Calculations on monoclinic YBS3 (C2/m) (ε_biax = +2.25% in the (001) plane, all other strains zero) with r2SCAN+D3(BJ)-ATM yield a strain energy Es of 10.91 meV per atom and a mean biaxial stress (tension positive) of 4.132 GPa.
With rSCAN, we obtain for orthorhombic B2NP (Pmc2_1) (under biaxial strain of +3.6% in the (001) plane) a strain energy Es of 40.55 meV per atom and a mean biaxial stress (tension positive) of 19.65 GPa.
With SG4, we obtain for tetragonal GaAl4N2P3 (I-4m2) (under biaxial strain of +1.6% in the (001) plane) a strain energy Es of 3.376 meV per atom and a mean biaxial stress (tension positive) of 2.212 GPa.
Calculations on Al3PAs2 (I-4m2) (-2% biaxial strain in the (001) plane) with DFT-PBEsol yield a strain energy Es of 6.617 meV per atom and a mean biaxial stress (tension positive) of -2.442 GPa.
Calculations on tetragonal B2PAs (P-4m2) (under biaxial strain of +1.5% in the (100) plane) with GFN1-xTB (tight binding) yield a strain energy Es of 6.613 meV per atom and a mean biaxial stress (tension positive) of 5.497 GPa.
With DFT-r2SCAN, we obtain for α-SnS (Pnma) (under biaxial strain of +3% in the (100) plane) a strain energy Es of 9.219 meV per atom and a mean biaxial stress (tension positive) of 1.831 GPa.
With DFT-r2SCAN, we obtain for MgY4Se7 (Cm) (+3% uniaxial strain along [010]) (remark: doubtful: the cells may differ in a second way, such as a distortion that only some of them made, so their differences needn't come from the stated change) a strain energy Es of 8.299 meV per atom and a uniaxial stress σ (positive in tension) of 3.261 GPa.
Calculations on tetragonal ordered Mg0.5Zn0.5Te (P-4m2) (under biaxial strain of -1.5% in the (001) plane) with PET-OMAD-S+D3(BJ) (machine-learned potential) yield a strain energy Es of 1.967 meV per atom and a mean biaxial stress (tension positive) of -0.725 GPa.
With N12, we obtain for SiN2 (Pa-3) (+2% uniaxial strain along [111], other dimensions held) a strain energy Es of 7.439 meV per atom and a uniaxial stress σ (positive in tension) of 17.15 GPa.
With DFT-PBEsol, we obtain for argutite (GeO2) (under uniaxial strain of +0.8% in the [110] direction) a strain energy Es of 0.680 meV per atom and a uniaxial stress σ (positive in tension) of 3.187 GPa.
Calculations on cubic Sr2AlNbO6 (Fm-3m) (under uniaxial strain of +3% in the [111] direction) with r2SCAN+D3(BJ)+SOC yield a strain energy Es of 9.995 meV per atom and a uniaxial stress σ (positive in tension) of 9.032 GPa.
Calculations on Ga3Al2AsSb4 (R3m) (-2.4% uniaxial strain along [0001]) with DFT-r2SCAN yield a strain energy Es of 5.344 meV per atom and a uniaxial stress σ (positive in tension) of -2.549 GPa.
Calculations on orthorhombic Mg3SSe2 (Immm) (under biaxial strain of -2% in the (001) plane) with DFT-r2SCAN yield a strain energy Es of 8.022 meV per atom and a mean biaxial stress (tension positive) of -3.355 GPa.
With MACE-MPA-0 (machine-learned potential), we obtain for Cs3TaS2Se2 (Fmm2) (-2% biaxial strain in the (001) plane) a strain energy Es of 3.480 meV per atom and a mean biaxial stress (tension positive) of -0.724 GPa.
Calculations on K2NiF4-type Ca2SiO4 (+2.4% strain along the [110] axis, no transverse cell relaxation) with r2SCAN+D4 yield a strain energy Es of 6.288 meV per atom and a uniaxial stress σ (positive in tension) of 7.744 GPa.
Calculations on Na2LiInBr2Cl4 (P1) (-0.8% uniaxial strain along [100]) with DFT-r2SCAN yield a strain energy Es of 0.171 meV per atom and a uniaxial stress σ (positive in tension) of -0.257 GPa.
With r2SCAN-L, we obtain for tetragonal ordered In0.5Ga0.5As0.5P0.5 (P-4m2) (+1.5% strain along the [001] axis, no transverse cell relaxation) a strain energy Es of 2.315 meV per atom and a uniaxial stress σ (positive in tension) of 1.685 GPa.
With GFN1-xTB (tight binding), we obtain for monoclinic Mo3SSe4Te (Cm) (under biaxial strain of -1.2% in the (100) plane) (remark: doubtful: it relaxed to a cell whose proportions differ from the given one's by over 8%) a strain energy Es of 1.957 meV per atom and a mean biaxial stress (tension positive) of -1.383 GPa.
Calculations on rhombohedral ordered AlP0.25As0.25Sb0.5 (R3m) (+2.4% shear, axes [1-100] and [11-20]) with r2SCAN+rVV10 yield a strain energy Es of 1.879 meV per atom and a shearing stress (τ) of 0.995 GPa.
With r2SCAN+SOC, we obtain for orthorhombic CuInSSe (I2_12_12_1) (-2.25% strain along the [001] axis, no transverse cell relaxation) a strain energy Es of 3.249 meV per atom and a uniaxial stress σ (positive in tension) of -2.046 GPa.
Calculations on trigonal ordered Ga0.5Al0.5Sb (P3m1) (under uniaxial strain of +2% in the [0001] direction) with DFT-r2SCAN yield a strain energy Es of 3.934 meV per atom and a uniaxial stress σ (positive in tension) of 2.186 GPa.
With PET-OMat-S (machine-learned potential), we obtain for orthorhombic NbZr2C (Cmcm) (ε_biax = +3% in the (010) plane, all other strains zero) a strain energy Es of 28.44 meV per atom and a mean biaxial stress (tension positive) of 8.403 GPa.
With PET-OMat-S+D3(BJ) (machine-learned potential), we obtain for rhombohedral ordered In0.25Ga0.75Te0.5Se0.5 (R3m) (ε_biax = +1% in the (0001) plane, all other strains zero) a strain energy Es of 1.547 meV per atom and a mean biaxial stress (tension positive) of 0.863 GPa.
With DFT-r2SCAN, we obtain for orthorhombic Zn3TeS2 (I2_12_12_1) (ε_biax = +3% in the (001) plane, all other strains zero) (remark: doubtful: two programs disagree under PBEsol) a strain energy Es of 16.90 meV per atom.